Computed values

Calculations on a neutral O vacancy (3-fold site) in MgPd3O6 (Cmmm) (40-atom cell) with DSH yield a calculated maximum bandgap in the neighbourhood of the Fermi energy of 0.898 eV and a calculated HOMO-LUMO gap of 0.898 eV.
With r²SCAN, we obtain for P substituting for Si (site 2 of 3) in a sheet of Ge2Si3C5 (1 in 12) an average DOS within approximately ±0.4 eV of the Fermi level of 0.102 states/eV per atom.